{"formula": "(101)-oriented Rb5GeP3 surface", "sg": "Pnma, #62", "case": "top layer RbP, then 2 Rb", "xc": "r²SCAN+rVV10", "outer atoms move out from slab middle (P) [Å]": -0.23, "outer atoms move out from slab middle (Rb) [Å]": 0.57}
{"formula": "Ba2(O2)F2", "sg": "C2/m", "case": "(001) surface, ending in F over Ba", "xc": "r2SCAN meta-GGA", "outer atoms move out from slab middle (F) [Å]": -0.09}
{"formula": "(100)-oriented InAuCa surface", "sg": "Pnma, #62", "case": "top layer Ca, then In", "xc": "r2SCAN meta-GGA", "outer atoms move out from slab middle (Ca) [Å]": -0.30}
{"formula": "AgSn2TeS3", "sg": "R-3m", "case": "(01-15) surface, ending in half a plane of Sn over 2 S", "xc": "r²SCAN+rVV10", "outer atoms move out from slab middle (Sn) [Å]": -0.35}